With HSE06 hybrid DFT, we obtain for a N atom occupying an O lattice site (N<sub>O</sub>) in ordered Mg<sub>0.5</sub>Hg<sub>0.5</sub>O (No. 166) a (+/0) level relative to the valence band maximum of 1.06 eV, a (+/0) level's depth below the conduction band minimum of 2.15 eV, a (0/-) level relative to the valence band maximum of 2.41 eV and a (0/-) level's depth below the conduction band minimum of 0.80 eV.
With HSE06 hybrid DFT, we obtain for the complex formed by a Ge atom occupying an Al lattice site and an Y atom occupying an Al lattice site (Ge<sub>Al</sub>–Y<sub>Al</sub>) in wurtzite AlN (No. 186) (remark: the host may rearrange around Ge_Al–Y_Al(-2); some electrons of Ge_Al–Y_Al(-2) may be the host's own; a lower state of Ge_Al–Y_Al(-2) may be missing; shallow levels aren't counted) a minimum stable defect charge q of -2 e.
Calculations on F on O's site next to N on O's site in α-Al2O3 (R-3c) with r2SCAN meta-GGA yield an energy of the lowest-lying structure found with net charge 0 and pair distance 3.79 Å, referenced to the closest pair of 0.26 eV, an energy of the lowest-lying structure found with net charge 0 and pair distance 3.96 Å, referenced to the closest pair of 0.41 eV and an energy of the lowest-lying structure found with net charge 0 and pair distance 4.34 Å, referenced to the closest pair of 0.37 eV.
Calculations on the (110) face of thorianite (ThO<sub>2</sub>) (ThO<sub>2</sub>-terminated, with ThO<sub>2</sub> beneath, from the bulk band edges) with HSE06 hybrid DFT yield a valence band maximum below the vacuum level of 5.7 eV.
Calculations on interstitial Cl diffusion in ZrSiO<sub>4</sub> (zircon-type, charge state +1) with HSE06 hybrid DFT (remark: this method missed its lab check) yield a migration energy along the [0 0 1] direction of 0.21 eV.
With r2SCAN meta-GGA, we obtain for Ta<sub>14</sub>AuS<sub>2</sub> (10-11) (No. 148) (terminated by half a plane of Au, with Ta beneath) an E<sub>vac</sub> − E<sub>F</sub> of 4.0 eV.
With r2SCAN meta-GGA, we obtain for a self-trapped electron in petedunnite (CaZnSi<sub>2</sub>O<sub>6</sub>) (No. 15) (remark: no self-trapped carrier was found) a trapping energy E<sub>trap</sub> of 0.00 eV.
Calculations on a self-trapped hole in ordered Sn<sub>0.25</sub>Ge<sub>0.75</sub>O<sub>2</sub> (No. 71) with r2SCAN meta-GGA yield a trapping energy E<sub>trap</sub> of 0.21 eV, an energy level above the valence band maximum of 1.23 eV and a strain energy of the distorted lattice of 1.02 eV.
With r2SCAN+rVV10, we obtain for the (100) surface of MgAl2Te4 (I-4) (ending in Te over half a plane of Te and MgAl2) a change in distance of the outermost Te atoms from the slab midplane on relaxation of 0.19 Å.
With r2SCAN meta-GGA, we obtain for a self-trapped electron in ullmannite-type BiIrSe (remark: no self-trapped carrier was found) a trapping energy E<sub>trap</sub> of 0.00 eV.
Calculations on the complex formed by C on a lattice site and a Cu interstitial defect (C<sub>Si</sub>–Cu<sub>i</sub>) in diamond cubic Si (No. 227) with HSE06 hybrid DFT (remark: C_Si–Cu_i(0) is lower with its parts further apart) yield an E<sub>b</sub> (positive means attraction) for neutral defects of -0.04 eV.
With r2SCAN with HSE06 band edges, we obtain for a S monovacancy (V<sub>S</sub>) in ordered Cd<sub>0.2</sub>Zn<sub>0.8</sub>S (No. 156) (Wyckoff 1b, x = 1/3, y = 2/3, z = 0.77, at the chemical potential limit most favourable to the defect) (remark: further charges may be stable) a formation energy with the Fermi level at midgap of 2.14 eV.
With r2SCAN+U, we obtain for pseudobrookite-type FeTi<sub>2</sub>O<sub>5</sub> (023) (O-terminated, with O, O and O beneath, from the bulk band edges) a valence band maximum below the vacuum level of 5.4 eV.
Calculations on RuIrO<sub>4</sub> (010) (No. 65) (O-terminated, with RuIrO<sub>2</sub> beneath) with r2SCAN meta-GGA yield a directionally averaged tensile surface stress of 1.4 N/m.
With r2SCAN with HSE06 band edges, we obtain for a Fe atom occupying a Be lattice site (Fe<sub>Be</sub>) in orthorhombic BeSiN<sub>2</sub> a 0–0 transition energy for electron capture starting from charge state +1 of 3.79 eV, a reorganization energy for electron capture by the q = +1 defect of 0.57 eV, a ⟨ħω⟩ (e⁻ capture, initial q = +1) of 106 meV, a HR factor S, lower limit (e⁻ capture, charge state +1) of 5.4, a classical activation energy for non-radiative electron capture by a centre of charge +1 of 4.52 eV and a photoluminescence peak energy for radiative recombination of a conduction-band electron with the defect in charge state +1 of 3.21 eV.
With r2SCAN meta-GGA, we obtain for Zn on Ga's site next to a vacancy of P in zinc-blende GaP (F-43m) (remark: v_P can rearrange into a lower defect) an E<sub>b</sub> (positive means attraction) for Zn<sub>Ga</sub>′ + V<sub>P</sub><sup>•••</sup> → (Zn<sub>Ga</sub>-V<sub>P</sub>)<sup>••</sup> of 1.38 eV, an E<sub>b</sub> (positive means attraction) for Zn<sub>Ga</sub>′ + V<sub>P</sub><sup>•</sup> → (Zn<sub>Ga</sub>-V<sub>P</sub>)<sup>×</sup> of 0.80 eV, an E<sub>b</sub> (positive means attraction) for Zn<sub>Ga</sub>′ + V<sub>P</sub><sup>×</sup> → (Zn<sub>Ga</sub>-V<sub>P</sub>)′ of 0.58 eV and an E<sub>b</sub> (positive means attraction) for Zn<sub>Ga</sub>′ + V<sub>P</sub>′ → (Zn<sub>Ga</sub>-V<sub>P</sub>)′′ of -0.06 eV.
With r2SCAN meta-GGA, we obtain for ErTiGe (001) (No. 129) (Er-terminated, with Ge beneath) a change in distance of the outermost Er atoms from the slab midplane on relaxation of -0.09 Å.
Calculations on SrYAgTe<sub>3</sub> (011) (No. 63) (Ag-terminated, with Te beneath) with r2SCAN+rVV10 yield a change in distance of the outermost Ag atoms from the slab midplane on relaxation of -0.29 Å.
With r2SCAN+rVV10 with HSE06 band edges, we obtain for a S-on-Se antisite defect (S<sub>Se</sub>) in ordered Sb<sub>2</sub>Se<sub>1.5</sub>S<sub>1.5</sub> (No. 26) (2a site, fractional coordinates 0, 0.38, 0.53, growth limit where the defect forms most readily) (remark: further charges may be stable) a formation energy with the Fermi level at midgap of 0.01 eV.
Calculations on a vacancy of N next to a vacancy of Si in Si2N2O (Cmc21) with HSE06 hybrid DFT (remark: v_N–v_Si(-1) can rearrange into a lower defect; v_N–v_Si can rearrange into a lower defect) yield a (0/-) level relative to the valence band maximum of 1.96 eV and a (0/-) level's depth below the conduction band minimum of 4.64 eV.
With r2SCAN meta-GGA, we obtain for LaTiSbO<sub>6</sub> (2-1-12) (No. 149) (O-terminated, with 2 O beneath) a change in distance of the outermost O atoms from the slab midplane on relaxation of -0.12 Å.
Calculations on a Ni atom occupying a Zr lattice site (Ni<sub>Zr</sub>) in Ruddlesden-Popper Ba<sub>2</sub>ZrO<sub>4</sub> with r2SCAN with HSE06 band edges (remark: further charges may be stable) yield a (0/-) level relative to the valence band maximum of 1.60 eV, a (0/-) level's depth below the conduction band minimum of 3.00 eV, a (-/2-) level relative to the valence band maximum of 2.16 eV and a (-/2-) level's depth below the conduction band minimum of 2.44 eV.
With r2SCAN with HSE06 band edges, we obtain for a native H interstitial (H<sub>i</sub>) in RbH<sub>2</sub>I<sub>3</sub>O<sub>9</sub> (No. 1) a 0–0 transition energy for electron capture starting from charge state 0 of 2.61 eV and a reorganization energy for electron capture by the q = 0 defect of 1.89 eV.
Calculations on a self-trapped electron in ordered CuGa<sub>0.5</sub>Al<sub>0.5</sub>Se<sub>2</sub> (No. 121) with r2SCAN meta-GGA (remark: no self-trapped carrier was found) yield a trapping energy E<sub>trap</sub> of 0.00 eV.